Simulation summary

Compound	Space group	Case	Method	Remark	Surface energy [J/m2]	experiment
β-NaFeO2-type magnesium silicon nitride	-	(010) surface, 9.7 Å film	r2SCAN	-	2.19	-
vacancy-ordered double perovskite cesium hexabromoplatinate(IV)	-	(110) surface, 7.5 Å film	BLYP	doubtful: it includes the strain energy of another functional's geometry	0.04	-
β-gallia	-	(100) surface, 11.9 Å film	MACE-MPA-0 (machine-learned potential)	-	0.44	-
orthorhombic Ge2N2O	Cmc2_1	(010) surface, 5.8 Å film	MACE-MPA-0+D3(BJ) (machine-learned potential)	-	1.64	-
rock-salt lithium iodide	-	(110) surface, 6.4 Å film	PBEsol+D3(BJ)	-	0.49	-
orthorhombic Ta2B (ditantalum boride)	Pbcn	(001) surface, 11.3 Å film	PET-OMat-S (machine-learned potential)	-	2.78	-
YScO3	Pnma	(100) surface, 5.7 Å film	PBE	-	1.19	-
Heusler ZrCo2Sn	-	(110) surface, 8.8 Å film	r2SCAN+rVV10	doubtful: it includes the strain energy of another functional's geometry	2.24	-
orthorhombic Co2Ni2Cu	Immm	(001) surface, 18.6 Å film	PBEsol	-	2.91	-
orthorhombic LaSO	Cmce	(110) surface, 13.4 Å film	SevenNet-0 (machine-learned potential)	-	0.72	-
rhombohedral Cs2TiCl3Br3	R3m	(11-20) surface, 14.8 Å film	r2SCAN+rVV10	-	0.20	-
Ti2CN	C2/m	(010) surface, 4.5 Å film	r2SCAN	doubtful: it includes the strain energy of another functional's geometry	3.61	-
tetragonal BPS4 (boron thiophosphate)	I-4	(100) surface, 7.9 Å film	PW91	doubtful: it includes the strain energy of another functional's geometry	0.48	-
trigonal Cu5Zn	P-3m1	(10-10) surface, 4.4 Å film	BLYP	doubtful: it includes the strain energy of another functional's geometry	1.14	-
rhombohedral NiCoO2	R-3m	(11-20) surface, 5.6 Å film	PET-OMat-S (machine-learned potential)	-	0.91	-
rhombohedral PbSnSSe	R3m	(11-20) surface, 4.2 Å film	PBEsol	-	0.23	-
orthorhombic SrAg2	Imma	(110) surface, 4.0 Å film	r2SCAN	doubtful: it includes the strain energy of another functional's geometry	0.79	-
wurtzite cadmium(II) telluride	P6_3mc	(11-20) surface, 11.6 Å film	bond-order (force field)	-	0.57	-
tetragonal LaPtGe	I4_1md	(110) surface, 4.6 Å film	PBE	-	0.95	-
tetragonal zirconium oxide sulfide	P4/nmm	(100) surface, 10.7 Å film	r2SCAN+D3(BJ)-ATM	-	1.16	-
orthorhombic SrRuO3 (monostrontium ruthenate)	Pnma	(001) surface, 11.2 Å film	PBE	-	1.04	-
monoclinic ordered In0.5Ga0.5As	Cm	(010) surface, 6.2 Å film	PBE	doubtful: it includes the strain energy of another functional's geometry	0.52	-
tetragonal CoNiAl2	P4/mmm	(110) surface, 8.2 Å film	PBEsol	doubtful: it includes the strain energy of another functional's geometry	2.16	-
tetragonal Rb2CaH4	I4/mmm	(001) surface, 14.6 Å film	LDA	doubtful: it includes the strain energy of another functional's geometry	0.28	-
hexagonal close-packed iridium	-	(11-20) surface, 5.5 Å film	MEAM (force field)	-	2.98	-
rutile-type chromium(IV) oxide	-	(100) surface, 11.0 Å film	MACE-MPA-0 (machine-learned potential)	-	0.86	-
thortveitite-type cadmium diarsenate	C2/m	(110) surface, 5.5 Å film	SevenNet-0 (machine-learned potential)	doubtful: the cell's symmetry or starting geometry may have kept it from a lower structure	0.47	-
orthorhombic TiSnS4	Imma	(110) surface, 5.0 Å film	revTPSS	doubtful: it includes the strain energy of another functional's geometry	0.32	-
rhombohedral NaBiS2 (sodium bismuth disulfide)	R-3m	(11-20) surface, 8.1 Å film	revPBE+D3(BJ)	doubtful: it includes the strain energy of another functional's geometry	0.74	-
hcp elemental silver	-	(11-20) surface, 7.2 Å film	PBE	doubtful: it includes the strain energy of another functional's geometry	0.89	Ag (Fm-3m): mean surface energy = 1.1 J/m² (at the melting point)
Ni3In2Sb2	C2/m	(001) surface, 15.4 Å film	WC	doubtful: it includes the strain energy of another functional's geometry	1.18	-
rhombohedral Sn2SiC	R3m	(11-20) surface, 3.8 Å film	PBE	doubtful: it includes the strain energy of another functional's geometry	0.53	-